- Y2Pt2Zn in Immm: r2SCAN intraband plasma frequency 4.24 eV, root mean square (RMS) electron velocity on the Fermi surface 5.16 ×10⁵ m/s, resistivity–mean free path product (ρλ) 15.2 ×10⁻¹⁶ Ω m², lowest Drude plasma frequency 2.62 eV, largest principal value of ω$_p$ 5.83 eV, product of bulk resistivity and mean free path (ρ$_{0λ}$) along the optimal axis 8.95 ×10⁻¹⁶ Ω m²
- Ni$_3$Zn$_2$As in R-3m: r2SCAN (remark: metallic, and in good metals electrons carry most of the heat) Pugh ratio (K/G) 2.80, v$_l$ 5.25 km/s, sound velocity v$_T$ (shear mode) 2.58 km/s, average acoustic velocity 2.90 km/s, θ$_{Debye}$ 372 K, κ$_{ph}$,min 1.1 W m⁻¹ K⁻¹
- KSr$_2$Cd$_2$Sb$_3$ in Pnma: r²SCAN+rVV10 shifted to the HSE06 gap calculated absorption onset energy minus bandgap 0.43 eV, direct absorption onset at α = 10 μm⁻¹ 1.76 eV, optical absorption coefficient for vertical transitions at a wavelength of 589 nm 12 per μm, maximum theoretical PV efficiency for a 0.5-micrometer-thick absorber (direct absorption only) 15.6 %
- Sr$_2$Pt in Pnnm: r2SCAN G 14.7 GPa, modulus of elasticity in tension 37.5 GPa, Poisson's ratio (μ) 0.28, theoretical density 5.44 g/cc, bulk modulus 27.9 GPa, universal anisotropy index (5G_V/G$_R$ + K$_V$/K$_R$ − 6) 0.37
- Y$_5$RuAu$_4$ in P4/mmm: r2SCAN λ at the reflectance dip 410 nm, R at the reflectance dip 30 %
- MoCr4 in I4/m: r2SCAN C11 296 GPa, C12 62.4 GPa, C13 24.4 GPa, C33 305 GPa, C44 95.0 GPa, C66 129 GPa
- La$_5$Mg$_3$ in Cmmm: r2SCAN net spin moment 0.2 Bohr magnetons per atom
- ScHfGa$_2$ in P4/mmm: r2SCAN Hf quadrupolar coupling magnitude 899 MHz, highest NQR transition frequency for Hf 193 MHz, principal EFG component V$_{zz}$ at the Ga site -8.92 ×10²¹ V/m², asymmetry parameter of the electric field gradient at Ga 0.00, Ga quadrupolar coupling magnitude 36.9 MHz, highest NQR transition frequency for Ga 18.4 MHz